Computed values

Sc5GeS4 [I4/m] | r²SCAN | average volume per atom 18.4 Å3/atom
Pt2SSe3 [Cm], sheet, 2 layers | HSEsol (remark: doubtful: this k-mesh is coarse for a metal) | electron affinity χ 4.85 eV
Nb6CN2 [P312], O substituting for N (site 2 of 2), 1 in 6 | PBEsol+DMFT | highest long-lived on-site d-electron moment in the paramagnetic (PM) phase 0.055 μB | largest instantaneous d-shell moment m_inst 1.684 μB
CoNiGe [P-62m, no. 189] | PET-OMat-S (machine-learned potential) | ΔHf -0.17 eV/atom
Mg3ScNi4 [P4/mmm, no. 123] | r²SCAN+rVV10 | near-Fermi-level density of states (DOS, window half-width ≈ 0.2 eV) 0.578 states/eV per atom
RuAg2Zn5 [Fmmm, no. 69], V_Ag^× defect, 32-atom cell, chemical potentials of the pure elements | HSE06 (remark: doubtful: it includes the strain energy of another functional's geometry) | E_form 0.38 eV
ScZr5Ru4 [P4/mmm] | PET-OMat-S (machine-learned potential) | isotropic shear modulus μ (Hill approximation) 56.14 GPa | modulus of elasticity (Hill average) 145.6 GPa | C11 269.8 GPa | C12 77.45 GPa | C13 75.68 GPa | C33 135.4 GPa
SrAgSi [I-4m2, no. 119] | HSE06 | near-Fermi-level density of states (DOS, window half-width ≈ 0.4 eV) 0.468 states/eV per atom
In4GaP4As [I-4m2, no. 119] | PBEsol | directionally averaged hole effective mass (harmonic mean) 0.093 mₑ | isotropic shear modulus μ (Hill approximation) 33.51 GPa | modulus of elasticity (Hill average) 86.19 GPa | C11 118.7 GPa | C12 29.64 GPa
Ba2YHfO6 [Fm-3m], neutral Y-on-Ba antisite, 40-atom cell | r²SCAN+rVV10 | near-Fermi-level density of states (DOS, window half-width ≈ 0.4 eV) 0.703 states/eV per atom
A15 Nb3Sn, Si_Sn defect, site fraction 1/8 | OFR2 (remark: doubtful: it includes the strain energy of another functional's geometry) | substitution energy -0.72 eV
InAlAsSb [Pmn21, no. 31] | PBEsol | ΔHf -0.17 eV/atom
MnCu2Zn6 [C2/m, no. 12], (010) surface, film 3.8 angstroms in thickness | HSE06 (remark: not the ground state; doubtful) | spin polarization P close to the Fermi level -9.11 %
Hf2ZrCrN4 [Pmmm, no. 47] | TM | ΔHf -1.54 eV/atom
MgZn3Si2O8 [C2, no. 5], V_Zn^× defect (site 1 of 2), 28-atom supercell | r²SCAN | mean outward relaxation of the nearest neighbours around the defect 0.121 Å | maximum atomic displacement in the host lattice 0.154 Å
VCo2NiSi5 [Imm2, no. 44], (100) surface, film 3.7 angstroms in thickness | r²SCAN | ⟨dNN⟩ 2.246 Å | slab thickness d between the centres of the outermost atoms 3.382 Å | minimum nearest-neighbour distance 2.177 Å
SnZnGe2O6 [C2/c, no. 15], (010) surface, film 10.2 angstroms in thickness | HSE06 | electron affinity χ 3.63 eV
ZrMo2ReS8 [Pmm2], Fe substituting for Mo (site 2 of 2), 1 in 4 | MACE-MPA-0 (machine-learned potential) (remark: doubtful: it includes the strain energy of another functional's geometry) | substitution energy 2.06 eV
PtAu4Ag [Cmc21, no. 36], Ag_Au^× defect (next to 3 Ag, 7 Au and 2 Pt), 36-atom supercell | LDA | near-Fermi-level density of states (DOS, window half-width ≈ 0.4 eV) 0.361 states/eV per atom
CuZn2GaTe4 [I-42m, no. 121], As_Te defect, site fraction 1/20 | LDA (remark: doubtful: it includes the strain energy of another functional's geometry) | substitution energy 0.55 eV
Ti3In [Pm-3m] | LDA | calculated energy band gap 0.00 eV
Au4AgCu2Sn5 [P3m1, no. 156], Ag_Sn^× defect (site 5 of 5), 36-atom supercell | mBEEF | near-Fermi-level density of states (DOS, window half-width ≈ 0.4 eV) 0.360 states/eV per atom
L21 VNi2Al, (110) surface, film 10.1 angstroms in thickness | r²SCAN | ⟨dNN⟩ 2.415 Å | slab thickness d between the centres of the outermost atoms 8.278 Å | minimum nearest-neighbour distance 2.367 Å
Ti5C3Si2 [C2/m, no. 12] | rMS-RPBEl | calculated energy band gap 0.00 eV
La4Y4Sc [I4/mmm], (100) surface, 10.6 Å film | PBEsol | near-Fermi-level density of states (DOS, window half-width ≈ 0.2 eV) 1.849 states/eV per atom
Zr3Ti3GaSb2 [P-62m], Bi substituting for Sb, 1 in 6 | r²SCAN | substitution energy 1.03 eV
CrRu3 [Pmmn, no. 59] | PBEsol+DMFT | highest long-lived on-site d-electron moment in the paramagnetic (PM) phase 0.393 μB | largest instantaneous d-shell moment m_inst 2.115 μB | quasiparticle mass enhancement 1.264
Ta4AuC2As [P-6m2, no. 187], (11-20) surface, film 8.1 angstroms in thickness | HSE06 | calculated energy band gap 0.00 eV
Y2Ir4CoSi3 [P-4m2], Ag substituting for Ir (site 1 of 3), 1 in 16 | HSE12s | near-Fermi-level density of states (DOS, window half-width ≈ 0.4 eV) 0.426 states/eV per atom | spin polarization P close to the Fermi level -3.80 % | net spin magnetic moment per cell 8.841 μB | largest single-site spin moment (m_max) 2.291 μB
Zr2NbSe6 [C2/m, no. 12], 2D form, 1-layer | r²SCAN+SOC | work function 5.22 eV
LaPtGa3 [I4mm, no. 107], (100) surface, film 4.3 angstroms in thickness | PBEsol | surface energy 1.28 J m⁻²
Ca4Au2Ge [R-3m], Na substituting for Ca (5-fold site), 25% Na | HSE06 (remark: doubtful: the average over energy may be far from the value at the Fermi level itself, and can even change the other way) | near-Fermi-level density of states (DOS, window half-width ≈ 0.4 eV) 0.319 states/eV per atom